| formula | case | method | remark | result |
|---|---|---|---|---|
| Mo(100) surface carrying 20.2 adsorbed hydrogen atoms per nm², with no termination before adsorption | reaction 1/2 H2(g) → H(surface), simulation cell with a 0.79 nm² cross-section parallel to the surface | rev-vdW-DF2//r2SCAN+rVV10 | r2SCAN+rVV10 missed its lab check; r2SCAN+rVV10's magnetism here may be an artefact | mean energy of reaction for building up this coverage from zero -0.62 eV; mean energy of reaction for raising the coverage from 15.2 per nm² to this value -0.62 eV |
| rearranged form of bare monoclinic ZrO2(001), after adsorbing 16.8 HF per nm² | reaction HF(g) → HF(surface, split or whole), 1.07 nm² cell | rev-vdW-DF2//r2SCAN+rVV10 | not checked against measurements; a rebuilt layer, which a real surface needn't reach | mean energy of reaction for building up this coverage from zero -1.34 eV; mean energy of reaction for raising the coverage from 11.2 per nm² to this value -0.95 eV |
| 4H-SiC(11-20) with 7.5 I per nm² adsorbed onto the initially bare surface | reaction 1/2 I2(g) → I(surface), simulation cell with a 1.07 nm² cross-section parallel to the surface | RPBE//r2SCAN+rVV10 | r2SCAN+rVV10 missed its lab check on metals | mean energy of reaction for building up this coverage from zero -0.51 eV; mean energy of reaction for raising the coverage from 3.7 per nm² to this value -0.07 eV |
| rearranged bare-surface C54-TiSi₂(001) with 11.5 I atoms per nm² adsorbed | reaction HI(g) → I(surface) + 1/2 H2(g), simulation cell with a 1.57 nm² cross-section parallel to the surface | r2SCAN+rVV10 | not checked against measurements; a rebuilt layer, which a real surface needn't reach | mean energy of reaction for building up this coverage from zero -1.23 eV |
| Nb(110) surface carrying 26.1 adsorbed fluorine atoms per nm², with no termination before adsorption | reaction HF(g) → F(surface) + 1/2 H2(g), simulation cell with a 0.92 nm² cross-section parallel to the surface | RPBE//r2SCAN+rVV10 | r2SCAN+rVV10 missed its lab check; a rebuilt layer, which a real surface needn't reach | mean energy of reaction for building up this coverage from zero -1.15 eV |
| Au(100) surface carrying 8.9 adsorbed sulfur atoms per nm², with no termination before adsorption | reaction S(g) → S(surface), simulation cell with a 1.34 nm² cross-section parallel to the surface | r2SCAN+rVV10 | this method missed its lab check; a rebuilt layer, which a real surface needn't reach | mean energy of reaction for building up this coverage from zero -3.48 eV |
| S-covered Ge(100) at 3.1 S atoms/nm², starting from the clean p(2×2) buckled-dimer surface | reaction H2S(g) → S(surface) + H2(g), simulation cell with a 1.28 nm² cross-section parallel to the surface | RPBE//r2SCAN+rVV10 | r2SCAN+rVV10 missed its lab check on metals; a rebuilt layer, which a real surface needn't reach | mean energy of reaction for building up this coverage from zero -0.55 eV |
| S-adsorbed NiSi(010) (10.6 atoms/nm² on the bare surface, Pnma setting with b shortest) | reaction 1/2 S2(g) → S(surface), simulation cell with a 1.13 nm² cross-section parallel to the surface | r2SCAN+rVV10 | not checked against measurements; a rebuilt layer, which a real surface needn't reach; the starting surface has a lower form | mean energy of reaction for building up this coverage from zero -2.04 eV; mean energy of reaction for raising the coverage from 7.1 per nm² to this value -1.09 eV |
| AlN(0001) at 3 F per 4 top-layer Al, in which 1.0 N atoms per nm² have each been replaced by 3 F | reaction N(surface) + 3/2 F2(g) → 3 F(surface) + 1/2 N2(g), simulation cell with a 1.00 nm² cross-section parallel to the surface | RPBE//r2SCAN+rVV10 | not checked against measurements; a rebuilt layer, which a real surface needn't reach; the polar slab has an unscreened field | mean energy of reaction for building up this coverage from zero -10.48 eV |
| Si(100)-(2×1):H (one H on each dimer atom) after adsorbing 3.4 HF per nm² | reaction HF(g) → HF(surface, split or whole), simulation cell with a 1.18 nm² cross-section parallel to the surface | rev-vdW-DF2//r2SCAN+rVV10 | r2SCAN+rVV10 missed its lab check on metals; a rebuilt layer, which a real surface needn't reach | mean energy of reaction for raising the coverage from 2.5 per nm² to this value -1.12 eV |
| ZrN(100) + 9.5 S/nm² (adsorbed on the bare surface) | reaction H2S(g) → S(surface) + H2(g), simulation cell with a 0.84 nm² cross-section parallel to the surface | rev-vdW-DF2//r2SCAN+rVV10 | not checked against measurements; a rebuilt layer, which a real surface needn't reach; the slab may be too thin | mean energy of reaction for building up this coverage from zero -1.29 eV |
| α-quartz SiO₂(0001) with 9.7 geminal silanols per nm², after replacing 6.3 OH per nm² by Cl | reaction OH(surface) + HCl(g) → Cl(surface) + H2O(g), simulation cell with a 1.44 nm² cross-section parallel to the surface | HSE06//r2SCAN+rVV10 | not checked against measurements; a rebuilt layer, which a real surface needn't reach | mean energy of reaction for raising the coverage from 3.5 per nm² to this value 0.39 eV |
| previously adsorbate-free (110) face of rutile-structure SnO₂ in which 2 bromine atoms take the place of each of 1.6 oxygen atoms per nm² | reaction O(surface) + 2 HBr(g) → 2 Br(surface) + H2O(g), simulation cell with a 1.29 nm² cross-section parallel to the surface | r2SCAN+rVV10 | not checked against measurements; sensitive to the slab's thickness | mean energy of reaction for building up this coverage from zero -2.56 eV; mean energy of reaction for raising the coverage from 0.8 per nm² to this value -2.58 eV |
| initially bare tetragonal SrTiO3(001), TiO2-ended, after replacing 14.9 O per nm² by S | reaction O(surface) + H2S(g) → S(surface) + H2O(g), simulation cell with a 1.21 nm² cross-section parallel to the surface | HSE06//r2SCAN+rVV10 | not checked against measurements; a rebuilt layer, which a real surface needn't reach | mean energy of reaction for building up this coverage from zero 0.11 eV; mean energy of reaction for raising the coverage from 9.9 per nm² to this value 0.31 eV |
| initially bare Ru(10-10), after adsorbing 13.1 Br per nm² | reaction HBr(g) → Br(surface) + 1/2 H2(g), 0.92 nm² cell | rev-vdW-DF2//r2SCAN+rVV10 | r2SCAN+rVV10 missed its lab check; a rebuilt layer, which a real surface needn't reach; its electronic state is in doubt; r2SCAN+rVV10's magnetism here may be an artefact | mean energy of reaction for building up this coverage from zero -1.03 eV |
| TiN(100) + 2.8 I/nm² (adsorbed on the bare surface) | reaction HI(g) → I(surface) + 1/2 H2(g), simulation cell with a 0.71 nm² cross-section parallel to the surface | RPBE//r2SCAN+rVV10 | not checked against measurements | mean energy of reaction for building up this coverage from zero -1.28 eV |